DFT results

Crystal; Case; Method; Remark; Conduction band minimum below the vacuum level [eV]
NbLuN₂Br₂; atomically thin sheet, lattice fixed to that of ScNbN₂Br₂; DFT-HSE06; doubtful; 5.56